ordered CdSiSb₀.₅P₁.₅ (C2, No. 5), (001) surface plane | r²SCAN+rVV10 (remark: may be polar) | surface energy 0.93 J/m²
ZrTi₂ (P6/mmm, No. 191), (20-21) surface plane | LDA | surface energy 2.10 J/m²
Cu₂CdGeTe₂Se₂ (Fmm2, No. 42), (113) surface plane | r²SCAN+rVV10 | surface energy 0.52 J/m²
KCd₂Sb₂ (P4/nmm, No. 129), (101) surface plane | r²SCAN+rVV10 | surface energy 0.44 J/m²
Rh6CuGa5 (Cmmm), (010) surface | r²SCAN | surface energy 1.71 J/m²
Tl2SnSe5 (I4/mcm), (111) surface | r²SCAN+rVV10 | surface energy 0.41 J/m²
MgAl₁₀O₁₆ (R3m, No. 160), (10-14) surface plane | r²SCAN (remark: may be polar) | surface energy 1.88 J/m²
SrAu₂Zn₉ (I4₁/amd, No. 141), (100) surface plane | r²SCAN | surface energy 1.05 J/m²
SrCu2As2 (I4/mmm), (116) surface | r²SCAN | surface energy 0.56 J/m²
YCoSi (P4/nmm, No. 129), (001) surface plane | r²SCAN | surface energy 0.75 J/m²
Ge2SeS (Pmc21), (010) surface | r²SCAN+rVV10 | surface energy 0.33 J/m²
SrPdCd₄ (Cmcm, No. 63), (010) surface plane | r²SCAN | surface energy 0.62 J/m²
ScNiGa₂ (Cmcm, No. 63), (021) surface plane, spin-restricted | r²SCAN | surface energy 1.62 J/m²
Nb₂VC₂ (C2/m, No. 12), (010) surface plane | PBEsol | surface energy 2.28 J/m²
SrAu₁₀Zn₂ (Fmmm, No. 69), (021) surface plane | r²SCAN | surface energy 0.88 J/m²
La₂Pt₄B (C2/m, No. 12), (20-3) surface plane | r²SCAN | surface energy 0.99 J/m²